| Compound | System | Method | Result |
|---|---|---|---|
| α-gallium(III) nitride | vacant N site complexed with substitutional Ge on the Ga site, charge +1, spin 1/2, about C3v symmetry, nucleus: N with 4 Ga at 1.94 to 1.95 Å, 4.93 Å from the atom with the most spin, mean of 3 alike | PBEsol on HSE06 geometries | ¹⁴N isotropic hyperfine coupling constant 14.5 MHz; dipolar hyperfine coupling T of ¹⁴N (A∥ = A<sub>iso</sub> + 2T) 1.80 MHz; ¹⁴N quadrupole coupling constant e²qQ/h 0.41 MHz; net unpaired spin inside the atomic Voronoi polyhedron 0.040 electrons |
| w-aluminium nitride | substitutional Ga on the Al site complexed with substitutional C on the N site, charge 0, spin 1/2, about C1 symmetry, nucleus: N with 4 Al at 1.89 to 1.91 Å, 3.02 Å from the atom with the most spin | HSE06 hybrid DFT | ¹⁴N isotropic hyperfine coupling constant 4.27 MHz; dipolar hyperfine coupling T of ¹⁴N (A∥ = A<sub>iso</sub> + 2T) 2.22 MHz; ¹⁴N quadrupole coupling constant e²qQ/h -0.15 MHz; EFG asymmetry parameter η 0.68; net unpaired spin inside the atomic Voronoi polyhedron 0.039 electrons; local s-channel spin population (PAW-sphere projection) 0.002 electrons |